DFT (PBEsol) predicts that NiAu₂Tl₃In₃ (P-62m, hexagonal) has a shear modulus of 12 GPa and an elastic modulus of 35 GPa.
r2SCAN meta-GGA gives Sc₈C₃N (R-3m, rhombohedral) a shear modulus of 59 GPa and an elastic modulus of 146 GPa.